According to r2SCAN+rVV10, a neutral magnesium monovacancy in magnesium mercury zinc selenide (Mg₂HgZn₂Se₅) (space group I-4m2) (Mg-rich limit) has a formation energy E_f of 5.24 eV.

According to r2SCAN+rVV10, a neutral zinc monovacancy in cadmium zinc telluride (CdZnTe₂) (space group R3m) (Zn-rich limit) has a formation energy E_f of 2.37 eV.

At the r2SCAN level, a neutral strontium monovacancy in Sr₆BiAlB₆O₁₈ (space group R-3) (Sr-rich limit) shows a formation energy E_f of 8.94 eV.

At the r2SCAN level, a neutral magnesium monovacancy in beta-MoMgO₄ (4g site at (0, 0.18, 0), under Mg-rich conditions) shows a formation energy E_f of 9.25 eV.

According to r2SCAN+rVV10, a neutral tellurium monovacancy in platinum telluride (Pt₂Te₃) (space group R-3m) (Te-rich growth conditions, 6c site at fractional coordinates (0, 0, 0.36)) has a formation energy E_f of 2.05 eV.

According to r2SCAN, a neutral carbon monovacancy in scandium nickel carbide (Sc₃NiC₄) (space group Immm) (C-rich limit) has a formation energy E_f of 1.55 eV.

At the r2SCAN level, a neutral oxygen monovacancy in barium bismuth oxide (Ba₂Bi₂O₅) (space group P2₁/c) (Wyckoff position 4e at (0.31, 0.73, 0.96), O-rich limit) shows a formation energy E_f of 3.45 eV.

According to r2SCAN+U, a neutral oxygen monovacancy in barium titanium oxide (Ba₂Ti₆O₁₃) (space group C2/m) (O-rich chemical potentials, position 4i, (x, y, z) = (0.13, 0, 0.62)) has a formation energy E_f of 5.95 eV.

According to r2SCAN, a neutral iridium monovacancy in samarium iridium germanide (SmIr₂Ge₂) (space group P4/nmm) (Ir-rich growth conditions, 2c site at fractional coordinates (0.25, 0.25, 0.63)) has a formation energy E_f of 1.47 eV.

At the r2SCAN level, a neutral lanthanum monovacancy in lanthanum molybdenum oxide (La₂MoO₆) (space group I4₁/acd) (La-rich limit) shows a formation energy E_f of 13.07 eV.

At the r2SCAN level, a neutral gold monovacancy in intermetallic AuSn (space group Pnma) (Au-rich limit) shows a formation energy E_f of 0.75 eV.

According to r2SCAN, a neutral magnesium monovacancy in ilmenite TiMgO₃ (Mg-rich limit) has a formation energy E_f of 9.28 eV.

At the r2SCAN level, a neutral zirconium monovacancy in intermetallic ZrIrSn (space group P-62c) (Zr-rich limit) shows a formation energy E_f of 3.59 eV.

According to r2SCAN, a neutral oxygen monovacancy in Sc₂VO₈As (space group I-4m2) (O-rich chemical potentials, position 8i, (x, y, z) = (0.31, 0, 0.07)) has a formation energy E_f of 2.67 eV.

According to r2SCAN, a neutral C vacancy in ZnCN2 (space group I-42d) (C-rich) has a formation energy E_f of 3.24 eV.

According to r2SCAN, a neutral scandium monovacancy in Sc₇SiS₅ (space group Cmcm) (at (0, 0.36, 0.54), Wyckoff 8f, μ_Sc at the Sc-rich limit) has a formation energy E_f of 1.35 eV.

According to r2SCAN, a neutral O vacancy in Ga2GeO5 (space group Cmcm) (site 8f at 0 0.05 0.62, O-rich) has a formation energy E_f of 4.20 eV.

At the r2SCAN level, a neutral Fe vacancy in TaFeGe (space group Pnma) (Fe-rich) shows a formation energy E_f of 0.84 eV.

According to r2SCAN+rVV10, a neutral selenium monovacancy in vanadium selenide (V₂Se₉) (space group C2/c) (at (0.06, 0.15, 0.96), Wyckoff 8f, μ_Se at the Se-rich limit) has a formation energy E_f of 0.60 eV.

At the r2SCAN level, a neutral aluminum monovacancy in iron aluminum carbide (Fe₃AlC) (space group R-3m) (Al-rich limit) shows a formation energy E_f of 2.74 eV.

According to r2SCAN+rVV10, a neutral Ge vacancy in Ge2SeS (space group R3m) (site 3a at 0 0 0, Ge-rich) has a formation energy E_f of -0.09 eV.

At the r2SCAN level, a neutral yttrium monovacancy in Mn₂YSiN (space group Cmcm) (Y-rich limit) shows a formation energy E_f of 4.80 eV.

According to r2SCAN, a neutral silicon monovacancy in sanbornite (BaSi₂O₅) (Si-rich limit) has a formation energy E_f of 12.97 eV.

According to r2SCAN+U, a neutral strontium monovacancy in strontium vanadium oxide (SrV₄O₉) (space group P4/n) (Sr-rich limit) has a formation energy E_f of 7.88 eV.